Crystal  Space group  Functional  Remark  Result
SnTiO4  Cmmm, orthorhombic  PET-OMat-S (machine-learned potential)  -  volume 11.7 A^3/atom
AlGa2AsS3  Cm, monoclinic  PBEsol  doubtful  mean electronic dielectric constant ε∞ 7.039; zero-frequency electronic refractive index (directional average) 2.653